We ran a collision-limit estimate on ωB97M(2)//PBE0-D3(BJ) on the gas-phase reaction ZnCl(OH) → ZnCl + OH (remark: not checked against measurements) and found that its log10 of an upper bound on the high-pressure rate constant in s⁻¹ (200 °C) is -27.9, its log10 of an upper bound on the high-pressure rate constant in s⁻¹ (300 °C) is -20.0 and its log10 of an upper bound on the high-pressure rate constant in s⁻¹ (400 °C) is -14.5.

When the gas-phase reaction MoFCl5 → MoCl5 + F is calculated with a collision-limit estimate on ωB97M-V//PBE0-D3(BJ) (remark: not checked against measurements), the log10 of an upper bound on the high-pressure rate constant in s⁻¹ (200 °C) is -9.4, the log10 of an upper bound on the high-pressure rate constant in s⁻¹ (300 °C) is -4.8 and the log10 of an upper bound on the high-pressure rate constant in s⁻¹ (400 °C) is -1.5.

We ran a collision-limit estimate on PBE0-D3(BJ) on the gas-phase reaction CoCp(CO)(NMe3) → CoCp(CO) + NMe3 (remark: not checked against measurements; a ground state's spin is unsure) and found that its log10 of an upper bound on the high-pressure rate constant in s⁻¹ (200 °C) is 11.7 and its log10 of an upper bound on the high-pressure rate constant in s⁻¹ (300 °C) is 12.7.

We ran a collision-limit estimate on ωB97M-V//PBE0-D3(BJ) on the gas-phase reaction CrCl3 → CrCl2 + Cl (remark: not checked against measurements) and found that its log10 of an upper bound on the high-pressure rate constant in s⁻¹ (200 °C) is -13.6, its log10 of an upper bound on the high-pressure rate constant in s⁻¹ (300 °C) is -8.3 and its log10 of an upper bound on the high-pressure rate constant in s⁻¹ (400 °C) is -4.6.

When the gas-phase reaction ZrCp2(OH)2 → ZrCp2(OH) + OH is calculated with a collision-limit estimate on ωB97M-V//PBE0-D3(BJ) (remark: not checked against measurements), the log10 of an upper bound on the high-pressure rate constant in s⁻¹ (200 °C) is -29.7, the log10 of an upper bound on the high-pressure rate constant in s⁻¹ (300 °C) is -21.2 and the log10 of an upper bound on the high-pressure rate constant in s⁻¹ (400 °C) is -15.3.

When the gas-phase reaction ZrF(OH)3 → Zr(OH)3 + F is calculated with a collision-limit estimate on ωB97M-V//PBE0-D3(BJ) (remark: not checked against measurements), the log10 of an upper bound on the high-pressure rate constant in s⁻¹ (200 °C) is -54.7, the log10 of an upper bound on the high-pressure rate constant in s⁻¹ (300 °C) is -42.3 and the log10 of an upper bound on the high-pressure rate constant in s⁻¹ (400 °C) is -33.7.

We ran a collision-limit estimate on PBE0-D3(BJ) on the gas-phase reaction ZnMe(OtBu) → ZnMe + OtBu (remark: not checked against measurements) and found that its log10 of an upper bound on the high-pressure rate constant in s⁻¹ (200 °C) is -20.9, its log10 of an upper bound on the high-pressure rate constant in s⁻¹ (300 °C) is -14.0 and its log10 of an upper bound on the high-pressure rate constant in s⁻¹ (400 °C) is -9.2.

When the gas-phase reaction SiMe3(iBu) → SiMe3 + iBu is calculated with a collision-limit estimate on ωB97M-V//PBE0-D3(BJ) (remark: not checked against measurements), the log10 of an upper bound on the high-pressure rate constant in s⁻¹ (200 °C) is -21.8, the log10 of an upper bound on the high-pressure rate constant in s⁻¹ (300 °C) is -14.5 and the log10 of an upper bound on the high-pressure rate constant in s⁻¹ (400 °C) is -9.3.

We ran a collision-limit estimate on ωB97M(2)//PBE0-D3(BJ) on the gas-phase reaction SbH2(OSiMe3) → SbH2 + OSiMe3 (remark: not checked against measurements) and found that its log10 of an upper bound on the high-pressure rate constant in s⁻¹ (200 °C) is -19.3, its log10 of an upper bound on the high-pressure rate constant in s⁻¹ (300 °C) is -12.7 and its log10 of an upper bound on the high-pressure rate constant in s⁻¹ (400 °C) is -8.1.

We ran a collision-limit estimate on r2SCAN-D4//PBE0-D3(BJ) on the gas-phase reaction BH2(OMe) → BH2 + OMe (remark: not checked against measurements) and found that its log10 of an upper bound on the high-pressure rate constant in s⁻¹ (200 °C) is -42.6, its log10 of an upper bound on the high-pressure rate constant in s⁻¹ (300 °C) is -32.0 and its log10 of an upper bound on the high-pressure rate constant in s⁻¹ (400 °C) is -24.5.

When the gas-phase reaction Ge(CH2Ph)Cl3 → GeCl3 + CH2Ph is calculated with a collision-limit estimate on ωB97M-V//PBE0-D3(BJ) (remark: not checked against measurements), the log10 of an upper bound on the high-pressure rate constant in s⁻¹ (200 °C) is -10.7, the log10 of an upper bound on the high-pressure rate constant in s⁻¹ (300 °C) is -5.3 and the log10 of an upper bound on the high-pressure rate constant in s⁻¹ (400 °C) is -1.5.

We ran a collision-limit estimate on ωB97M-V//PBE0-D3(BJ) on the gas-phase reaction ReO3(OtBu) → ReO3 + OtBu (remark: not checked against measurements) and found that its log10 of an upper bound on the high-pressure rate constant in s⁻¹ (200 °C) is -25.5, its log10 of an upper bound on the high-pressure rate constant in s⁻¹ (300 °C) is -17.7 and its log10 of an upper bound on the high-pressure rate constant in s⁻¹ (400 °C) is -12.1.